- Cu₆Ag₆RuCo₃ in Pm: HSE12 (remark: doubtful: it includes the strain energy of another functional's geometry) ΔE_mix vs. R-3m Co₂Ag₃Cu₃ and R-3m Ru₂Ag₃Cu₃ -14.57 meV per atom